Compound  Space group  System  Method  Remark  Result
cubic Ba1 Ca1 O6 Ti2  Fm-3m, #225  +1% isotropic strain within the (110) plane  rigid-ion Morse (force field)  -  energy relative to the unstrained cell 2.623 meV/atom; mean in-plane stress, positive in tension 3.406 GPa
Hf4AuAgAl6  C2/m  +2% biaxial strain in the (001) plane, other dimensions held  DFT (PBEsol)  doubtful  energy relative to the unstrained cell 13.22 meV/atom
trigonal ordered Cd<sub>0.5</sub>Zn<sub>0.5</sub>O  P3m1, #156  under biaxial strain of -2.25% in the (0001) plane, other dimensions fixed  DFT (PBEsol)  -  energy relative to the unstrained cell 11.35 meV/atom; mean in-plane stress, positive in tension -5.833 GPa
monoclinic C7 Ge1 Si8  Pm, #6  under biaxial strain of +1% in the (001) plane, other dimensions fixed  PET-OMAD-S (machine-learned potential)  -  energy relative to the unstrained cell 3.410 meV/atom; mean in-plane stress, positive in tension 4.630 GPa
monoclinic Pd1 S1 Se1  P2<sub>1</sub>/c, #14  +0.5% axial strain in the [001] direction  r2SCAN+rVV10  -  energy relative to the unstrained cell 0.041 meV/atom; uniaxial stress, positive in tension 0.124 GPa
Ba2HfZrP4  P4mm  +2% biaxial strain in the (001) plane  PET-OMAD-S (machine-learned potential)  -  energy relative to the unstrained cell 8.944 meV/atom; mean in-plane stress, positive in tension 2.555 GPa
rhombohedral Hf2 N5 Ti1 Zr2  R-3m, #166  +0.5% isotropic strain within the (0001) plane  SevenNet-l3i5 (machine-learned potential)  -  energy relative to the unstrained cell 0.746 meV/atom; mean in-plane stress, positive in tension 2.058 GPa
tetragonal Al2 As2 Ga1 P1  I-4m2, #119  +1% isotropic strain within the (001) plane  DFT (r2SCAN)  -  energy relative to the unstrained cell 1.700 meV/atom; mean in-plane stress, positive in tension 1.252 GPa
rhombohedral Al4 Ni1 Pt3  R3, #146  -1.2% isotropic strain within the (0001) plane  EAM (force field)  -  energy relative to the unstrained cell 1.848 meV/atom; mean in-plane stress, positive in tension -1.621 GPa
wurtzite AlSb  P63mc  +1.2% biaxial strain in the (11-20) plane  DFT (PBE)  -  energy relative to the unstrained cell 2.735 meV/atom; mean in-plane stress, positive in tension 1.221 GPa
InSbSe2Te  R3m  +2% biaxial strain in the (0001) plane, other dimensions held  PBE+D3(BJ)  -  energy relative to the unstrained cell 7.169 meV/atom; mean in-plane stress, positive in tension 1.998 GPa
orthorhombic ordered W<sub>0.5</sub>Mo<sub>0.5</sub>Te<sub>2</sub>  Pmmn, #59  -0.75% axial strain in the [001] direction  rVV10  -  energy relative to the unstrained cell 0.514 meV/atom; uniaxial stress, positive in tension -0.835 GPa
BaCu  P63/mmc  +3.6% biaxial strain in the (11-20) plane, other dimensions held  PET-MAD-S 1.6 (machine-learned potential)  -  energy relative to the unstrained cell 11.08 meV/atom; mean in-plane stress, positive in tension 1.269 GPa
cubic Al1 Cs1 O2  Fd-3m, #227  +2% isotropic strain within the (001) plane  DFT (PBEsol)  -  energy relative to the unstrained cell 4.104 meV/atom; mean in-plane stress, positive in tension 2.059 GPa
hexagonal Al1 N1  P6<sub>3</sub>/mmc, #194  -0.75% axial strain in the [11-20] direction  PET-MAD-S 1.6 (machine-learned potential)  -  energy relative to the unstrained cell 0.777 meV/atom; uniaxial stress, positive in tension -4.083 GPa
monoclinic Pb5 S4 Se2 Sn1  C2/m, #12  +1.5% axial strain in the [010] direction  PET-OMAD-S (machine-learned potential)  -  energy relative to the unstrained cell 0.811 meV/atom; uniaxial stress, positive in tension 0.651 GPa